Within a mean-field microkinetic model on rev-vdW-DF2 (worse than guessing on published processes), thermal ALD of TiSi2 on Si-terminated C54-TiSi2(111) from Ti(CH3CH(CH3)O)4, then SiCl4, then H2 (doses: 10 Pa for 2 s then 100 Pa for 10 s then 100 Pa for 10 s, with 5 s purges) (remark: this model missed its lab check; the model has no sink for the precursor's carbon, so any that stays limits growth; saturation is unsure, as dense layers rebuild the surface; no growth of TiSi2, with solid SiC favoured; that may be false, as this functional puts deposition too far uphill) is found to have a net number of Si atoms deposited per unit area per cycle at 300 °C of 0.00 atoms/nm², a net number of Ti atoms deposited per unit area per cycle at 300 °C of 0.00 atoms/nm², a net number of Si atoms deposited per unit area per cycle at 400 °C of 0.00 atoms/nm² and a net number of Ti atoms deposited per unit area per cycle at 400 °C of 0.00 atoms/nm². Within a mean-field microkinetic model on rev-vdW-DF2 (worse than guessing on published processes), the WSi2 film grown by thermal ALD from sequential WBr5 and SiH2I2 exposures, in that order, on Si-terminated tetragonal-phase WSi2(112) (doses: 10 Pa for 2 s then 100 Pa for 10 s, with 5 s purges) (remark: this model missed its lab check; growth from the precursor alone may be false; some by-products' volatility is assumed; saturation is unsure, as dense layers rebuild the surface; by-products leave only because the model's crowding weakens their binding; self-limited growth, off the film's composition) is found to have a net number of Si atoms deposited per unit area per cycle at 300 °C of 0.00 atoms/nm² and a net number of W atoms deposited per unit area per cycle at 300 °C of 0.63 atoms/nm².